compound & space group & theory & result \\
\hline
C10H14O5 & P-1 & r2SCAN+rVV10 & mean Bader basin volume (C) 8.4 Å³; mean Bader basin volume (H) 6.1 Å³; mean Bader basin volume (O) 15.2 Å³ \\
SrAu2Si & Cmcm & r²SCAN & mean Bader basin volume (Sr) 18.7 Å³; mean Bader basin volume (Au) 26.3 Å³; mean Bader basin volume (Si) 15.1 Å³ \\
tetragonal IrRh9Ni2 & P4/mmm, #123 & r²SCAN & mean Bader basin volume (Ni) 10.4 Å³; mean Bader basin volume (Rh) 13.8 Å³; mean Bader basin volume (Ir) 15.0 Å³ \\
monoclinic In2AuAg2Pd2 & C2/m, #12 & r²SCAN & mean Bader basin volume (Pd) 17.3 Å³; mean Bader basin volume (Ag) 16.9 Å³; mean Bader basin volume (Au) 21.7 Å³; mean Bader basin volume (In) 17.1 Å³ \\
MgZrAg2 & P4/mmm & r²SCAN & mean Bader basin volume (Mg) 6.3 Å³; mean Bader basin volume (Zr) 16.7 Å³; mean Bader basin volume (Ag) 26.6 Å³ \\
Nb4NiRu5 & C2/m & r²SCAN & mean Bader basin volume (Nb) 12.8 Å³; mean Bader basin volume (Ni) 13.3 Å³; mean Bader basin volume (Ru) 17.4 Å³ \\
monoclinic InTl2KBr4 & P2/m, #10 & r2SCAN+rVV10 & mean Bader basin volume (K) 21.7 Å³; mean Bader basin volume (Tl) 33.1 Å³; mean Bader basin volume (In) 31.6 Å³; mean Bader basin volume (Br) 41.2 Å³ \\
orthorhombic Na3K2SiP3 & Pnma, #62 & r2SCAN+rVV10 & mean Bader basin volume (K) 22.9 Å³; mean Bader basin volume (Na) 10.4 Å³; mean Bader basin volume (Si) 13.1 Å³; mean Bader basin volume (P) 44.8 Å³ \\
orthorhombic LiYC2N4 & Pbcn, #60 & r²SCAN & mean Bader basin volume (Li) 3.7 Å³; mean Bader basin volume (Y) 12.9 Å³; mean Bader basin volume (C) 6.9 Å³; mean Bader basin volume (N) 18.6 Å³ \\
orthorhombic RhCoMg4La2 & Amm2, #38 & r²SCAN & mean Bader basin volume (La) 26.9 Å³; mean Bader basin volume (Mg) 12.6 Å³; mean Bader basin volume (Co) 38.6 Å³; mean Bader basin volume (Rh) 42.1 Å³ \\
orthorhombic CoHfSi & Cmcm, #63 & r²SCAN & mean Bader basin volume (Hf) 13.7 Å³; mean Bader basin volume (Co) 13.7 Å³; mean Bader basin volume (Si) 15.3 Å³ \\
tetragonal InAg2Ca3 & P4/mmm, #123 & r²SCAN & mean Bader basin volume (Ca) 15.3 Å³; mean Bader basin volume (Ag) 35.1 Å³; mean Bader basin volume (In) 40.6 Å³ \\
triclinic V4Sr7Te12O41 & P-1, #2 & r²SCAN & mean Bader basin volume (Sr) 16.7 Å³; mean Bader basin volume (V) 7.7 Å³; mean Bader basin volume (Te) 18.8 Å³; mean Bader basin volume (O) 15.8 Å³ \\
tetragonal Zn5IrRh2Mg2 & P4/mbm, #127 & r²SCAN & mean Bader basin volume (Mg) 6.0 Å³; mean Bader basin volume (Rh) 21.8 Å³; mean Bader basin volume (Ir) 23.2 Å³; mean Bader basin volume (Zn) 14.5 Å³ \\
K2Na2LiReO6 & C2/m & r²SCAN & mean Bader basin volume (K) 17.3 Å³; mean Bader basin volume (Na) 8.2 Å³; mean Bader basin volume (Li) 4.0 Å³; mean Bader basin volume (Re) 8.7 Å³; mean Bader basin volume (O) 15.9 Å³ \\
LaZn2Sn2 & I4/mmm & r²SCAN & mean Bader basin volume (La) 24.9 Å³; mean Bader basin volume (Zn) 18.6 Å³; mean Bader basin volume (Sn) 27.7 Å³ \\
Ag2CrO4 & Fd-3m & r²SCAN & mean Bader basin volume (Ag) 16.0 Å³; mean Bader basin volume (Cr) 7.3 Å³; mean Bader basin volume (O) 12.9 Å³ \\
Ti3S4 & C2/m & r²SCAN & mean Bader basin volume (Ti) 9.6 Å³; mean Bader basin volume (S) 22.9 Å³ \\
monoclinic K2Si2S5 & C2/c, #15 & r2SCAN+rVV10 & mean Bader basin volume (K) 21.5 Å³; mean Bader basin volume (Si) 5.7 Å³; mean Bader basin volume (S) 34.8 Å³ \\
orthorhombic VGaSe3 & Pnma, #62 & r²SCAN & mean Bader basin volume (Ga) 14.3 Å³; mean Bader basin volume (V) 10.9 Å³; mean Bader basin volume (Se) 31.5 Å³ \\
monoclinic TlLiNaCl3 & P2_1/m, #11 & r2SCAN+rVV10 & mean Bader basin volume (Na) 9.0 Å³; mean Bader basin volume (Li) 3.5 Å³; mean Bader basin volume (Tl) 31.3 Å³; mean Bader basin volume (Cl) 33.9 Å³ \\
Na9CeSi4S12 & C2 & r²SCAN & mean Bader basin volume (Na) 9.5 Å³; mean Bader basin volume (Ce) 21.0 Å³; mean Bader basin volume (Si) 8.8 Å³; mean Bader basin volume (S) 35.5 Å³ \\
monoclinic RhCuTeO6 & C2/c, #15 & r2SCAN+U & mean Bader basin volume (Cu) 9.6 Å³; mean Bader basin volume (Rh) 10.8 Å³; mean Bader basin volume (Te) 8.8 Å³; mean Bader basin volume (O) 11.8 Å³ \\
SrMg2WN4 & Pmn21 & r²SCAN & mean Bader basin volume (Sr) 17.7 Å³; mean Bader basin volume (Mg) 5.6 Å³; mean Bader basin volume (W) 12.3 Å³; mean Bader basin volume (N) 19.1 Å³ \\
rhombohedral BiSrO3 & R-3, #148 & r²SCAN & mean Bader basin volume (Sr) 17.7 Å³; mean Bader basin volume (Bi) 16.6 Å³; mean Bader basin volume (O) 16.3 Å³ \\
cubic Ga2Co3V3 & Pn-3m, #224 & r²SCAN & mean Bader basin volume (V) 10.3 Å³; mean Bader basin volume (Co) 13.1 Å³; mean Bader basin volume (Ga) 13.1 Å³ \\
rhombohedral Ir3Nd & R-3m, #166 & r²SCAN & mean Bader basin volume (Nd) 17.5 Å³; mean Bader basin volume (Ir) 18.4 Å³ \\
triclinic Pd2HgKF8 & P-1, #2 & r²SCAN & mean Bader basin volume (K) 18.3 Å³; mean Bader basin volume (Hg) 17.9 Å³; mean Bader basin volume (Pd) 16.0 Å³; mean Bader basin volume (F) 14.0 Å³ \\
tetragonal RhRuHfGe & I-4m2, #119 & r²SCAN & mean Bader basin volume (Hf) 11.9 Å³; mean Bader basin volume (Ru) 17.3 Å³; mean Bader basin volume (Rh) 17.1 Å³; mean Bader basin volume (Ge) 14.5 Å³ \\
orthorhombic Hg2SiO4 & Fddd, #70 & r2SCAN+rVV10 & mean Bader basin volume (Hg) 19.2 Å³; mean Bader basin volume (Si) 2.9 Å³; mean Bader basin volume (O) 13.8 Å³ \\
tetragonal Al3Pd12Fe & P4/mmm, #123 & r²SCAN & mean Bader basin volume (Fe) 10.8 Å³; mean Bader basin volume (Pd) 16.6 Å³; mean Bader basin volume (Al) 7.3 Å³ \\
hexagonal GaRhV & P6_3/mmc, #194 & r²SCAN & mean Bader basin volume (V) 10.6 Å³; mean Bader basin volume (Rh) 18.1 Å³; mean Bader basin volume (Ga) 12.7 Å³ \\